formula; symmetry; system; method; remark; equilibrium Ea for Ru-vacancy-assisted diffusion from the ground-state site, Ru-rich [eV]; Q (V_Ru mechanism, equilibrium, Ti-rich, from the most stable site) [eV]
RuTi; Pm-3m; Pd impurity, chemical potentials bounded by the elemental phases or spontaneous vacancy formation, competing compounds not considered; DFT (r2SCAN); "this method missed its lab check; this route is in doubt"; 7.07; 5.14